Computed values

## Hf4MoWPb2 (P4/mmm), +3% biaxial strain in the (100) plane
WC results
density of states within about 0.2 eV of the Fermi energy: 0.526 states/eV per atom

## Y4SnWS2 (P2/m)
PET-OMAD-S (machine-learned potential) results
enthalpy of formation: -0.88 eV atom⁻¹